Calculated properties

monoclinic yttrium aluminum nitride (YAl3N4) (space group No. 8), Au atom occupying an Y lattice site (Au_{Y}), ordered alloy; G0W0 from r²SCAN + r²SCAN relaxation energies (remark: spin-orbit coupling matters here, and is left out; less sure for a partly filled d or f shell; the carriers may be the host's own; a charge may not be stable; the host's gap may be too narrow; not converged with the cell's size; not checked against measurements); (+2/+1) thermodynamic transition level above the valence band edge: 1.01 eV
Al8SbAs7 (space group F-43m), interstitial Si, an ordered alloy; r²SCAN with HSE06 band edges (remark: a lower state may be missing; a charge may not be stable); (+2/+1) thermodynamic transition level above the valence band edge: 1.10 eV; (+2/+1) thermodynamic transition level below the conduction band edge: 0.55 eV; (+1/0) thermodynamic transition level above the valence band edge: 1.19 eV; (+1/0) thermodynamic transition level below the conduction band edge: 0.46 eV
tetragonal magnesium zinc selenide (MgZnSe2) (space group No. 115), Sb atom occupying a Zn lattice site (Sb_{Zn}), ordered alloy; DD-RSH-CAM; (+3/+2) thermodynamic transition level above the valence band edge: 0.49 eV; (+3/+2) thermodynamic transition level below the conduction band edge: 3.26 eV; (+2/+1) thermodynamic transition level above the valence band edge: 0.96 eV; (+2/+1) thermodynamic transition level below the conduction band edge: 2.79 eV; (+1/0) thermodynamic transition level above the valence band edge: 2.45 eV; (+1/0) thermodynamic transition level below the conduction band edge: 1.30 eV
alpha-quartz SiO2 (space group P3221), S on O's site next to Sn on Si's site, in its lowest form at each charge; DD-r²SCAN (remark: not checked against measurements); (+1/0) thermodynamic transition level above the valence band edge: 3.01 eV; shift per unit pressure of the (+1/0) defect level measured from the valence band edge, E_T − E_V: 101 meV/GPa; pressure coefficient of E_C − ε(+1/0): 28 meV/GPa
Lu_W defect in a free-standing 2H-WS2 monolayer; r²SCAN+rVV10 with spin–orbit coupling (remark: such values missed their lab check); (+1/0) thermodynamic transition level above the valence band edge: -0.20 eV; (+1/0) thermodynamic transition level below the conduction band edge: 1.91 eV; ε(+1/0) vs. vacuum: -5.92 eV; (0/-1) thermodynamic transition level above the valence band edge: 0.63 eV; (0/-1) thermodynamic transition level below the conduction band edge: 1.08 eV; ε(0/-1) vs. vacuum: -5.09 eV
an adatom of Al on the S face on free-standing monolayer WSSe (Janus 2H); rev-vdW-DF2 (remark: depends on the cell's size; such values missed their lab check); (0/-1) thermodynamic transition level above the valence band edge: 2.06 eV; (0/-1) thermodynamic transition level below the conduction band edge: -0.32 eV; ε(0/-1) vs. vacuum: -3.58 eV
Sn-site Re in free-standing 1T-SnS2 single layer; dielectric-dependent range-separated hybrid r²SCAN (remark: such values missed their lab check); (+1/0) thermodynamic transition level above the valence band edge: 0.84 eV; (+1/0) thermodynamic transition level below the conduction band edge: 2.74 eV; ε(+1/0) vs. vacuum: -7.18 eV; (0/-1) thermodynamic transition level above the valence band edge: 2.61 eV; (0/-1) thermodynamic transition level below the conduction band edge: 0.97 eV; ε(0/-1) vs. vacuum: -5.41 eV
β-gallium oxide (space group No. 12), Co atom occupying a Ga lattice site (Co_{Ga}), gallium site having 6 oxygen neighbours, mean distance 2.00 Å, excess of spin-up over spin-down worth 1 μB at charge +1 and 0 μB at charge 0; HISS (remark: the spin is unsure; this method missed its lab check); (+1/0) thermodynamic transition level above the valence band edge: 1.14 eV; (+1/0) thermodynamic transition level below the conduction band edge: 4.25 eV
rhombohedral Bi2Se3 (space group R-3m), Ag on Bi's site; r²SCAN+rVV10 with HSE06 band edges (remark: spin-orbit coupling matters here, and is left out; less sure for a partly filled d or f shell; this method missed its lab check); (-1/-2) thermodynamic transition level above the valence band edge: 0.06 eV; (-1/-2) thermodynamic transition level below the conduction band edge: 0.75 eV
Si_Se point defect in suspended monolayer 1T-ZrSe2; dielectric-dependent range-separated hybrid r²SCAN (remark: depends on the cell's size; a charge is only barely stable; such values missed their lab check); (+1/0) thermodynamic transition level above the valence band edge: 1.12 eV; (+1/0) thermodynamic transition level below the conduction band edge: 0.71 eV; ε(+1/0) vs. vacuum: -5.38 eV
baddeleyite-type hafnium oxide, C–Ta defect pair (C_{O}–Ta_{Hf}), lowest-energy structure taken separately for each charge; HSE06 hybrid DFT (remark: not checked against measurements); (-1/-2) thermodynamic transition level above the valence band edge: 5.53 eV; shift per unit pressure of the (-1/-2) defect level measured from the valence band edge, E_T − E_V: 21 meV/GPa; pressure coefficient of E_C − ε(-1/-2): -21 meV/GPa
2H-MoTe2 (space group P63/mmc), vanadium (V, which isn't a vacancy) on Mo's site; DD-RSH-CAM (remark: less sure for a partly filled d or f shell; this method missed its lab check); (0/-1) thermodynamic transition level above the valence band edge: 0.30 eV; (0/-1) thermodynamic transition level below the conduction band edge: 0.84 eV